Computed values

Calculations on InN:Te (P6₃mc) with [Te] = 8.9×10²⁰ cm⁻³ (2.78% of N sites) (regularly spaced neutral dopants, constrained to the pristine r2SCAN cell, no SO coupling) with LAK on r2SCAN geometries (remark: the same calculation in HSE06 missed its lab check) yield a calculated change in the band gap on doping (between the host-like band edges) of -0.016 eV.
Calculations on the band of the bend of NH bonded to Ga and Si (the lower in wavenumber of 2 such; one mode per cell) at the reacting site after the step N-H* + SiMe3(NMe2) → N-SiMe3* + HNMe2 on GaN(10-10) surface with each top-layer Ga capped by one NH2 and each top-layer N by one H (simulation cell of 1.0 nm²) with GGA-PBEsol (remark: another conformer than in r2SCAN+rVV10; the product may have lower forms) yield a harmonic wavenumber of 626 cm-1.
Calculations on a Ga atom (neighbours O at 1.87, 1.88 and 1.90 Å; H at 1.54 Å; nearest metal Zn at 3.08 Å; 1.54 Å from the defect) at an O vacancy holding two H (charge 0; as two H on metals; the missing O was bonded to 2 Ga and 1 Zn; nearest metals Ga at 1.8 Å, Ga at 2.1 Å, Zn at 2.1 Å, Ga at 3.5 Å and Zn at 3.7 Å) in amorphous Ga-Zn oxide (Ga:Zn = 1:1) with r²SCAN (remark: such values missed their lab check; a learned potential made the glass) yield a quadrupole coupling C_Q of ⁷¹Ga of 32.4 MHz and a field-gradient asymmetry η of 0.85.
With harmonic transition-state theory on RPBE//rev-vdW-DF2, we obtain for the WCl* → W* + Cl* elementary step on the (112) facet of tetragonal WSi2 (Si termination, 12.1 Si/nm² precoverage) (A = 1.24 nm²) (remark: the surface itself rearranges; the layer rearranges into a higher form than its reference, and a lower one may exist) a log10 of the backward rate constant in s⁻¹ (300 °C, per site at unit coverages) of 6.1.
Calculations on a free-standing (101) film of 3 cation layers cut from tetragonal (P42/nmc) HfO2 (indexed on a 3.6 × 3.6 × 5.2 Å cell, bare) with PBEsol on r2SCAN+rVV10 geometries (remark: not checked against measurements; it may have no barrier to the lower form; only metastable) yield a surface energy (mean of both faces) of 1.23 J/m², an energy relative to the bulk monoclinic (P21/c) phase of 707.6 meV per cation and a magnitude of the difference between its faces' vacuum levels of 0.00 eV.
Calculations on a Si vacancy near the interface of pseudomorphic Si0.5Ge0.5 on Si(001) (Si side of interface 1, 4.8 Å in, site bound to 4 Si) with HSE (remark: one site in one model; this method missed its lab check) yield a transition level above valence band of Si0.5Ge0.5 (0/-1) of 0.23 eV, a transition level below conduction band of Si0.5Ge0.5 (0/-1) of 0.50 eV, a transition level above valence band of Si (0/-1) of 0.74 eV, a transition level below conduction band of Si (0/-1) of 0.38 eV, a transition level above valence band of Si0.5Ge0.5 (-1/-2) of 0.32 eV and a transition level below conduction band of Si0.5Ge0.5 (-1/-2) of 0.41 eV.
Calculations on the ligand transfer F* + Al(CH3)2(OCH3) → OCH3* + AlF(CH3)2, which hands OCH3 to a top Li atom (originally bonded to 5 F) on (100) LiF surface (cell area 1.18 nm²) with rev-vdW-DF2//r2SCAN+rVV10 (remark: not checked against measurements) yield an adsorption energy before reaction (negative if bound) of -1.27 eV, a reaction energy (from the separated reactants to the separated products) of 0.44 eV, a reaction energy (from the separated reactants to the adsorbed products, before desorption) of -0.69 eV and a desorption energy of the gaseous product of 1.13 eV.
With r2SCAN ΔSCF on r2SCAN+rVV10 geometries, we obtain for a surface O atom (bonded to 2 Zn, and to In of the adsorbate; 0.2 Å above the adsorbate-free surface's top heavy atom) beside the adsorbed product of the step O-InEt2* + H2O → O-InEt(OH)* + C2H6 (earlier: InEt3 binds at O-H and loses Et as C2H6) on hydroxylated wurtzite ZnO(0001), with 5.6 bridging OH per nm² (coverage 0.92 per nm²) (remark: its lab check passed, but had no case like this; the slab has an unscreened polarization field; the product may have lower forms) a final-state (screening) part of the O 1s shift (relative to the substrate's own line) of -0.04 eV.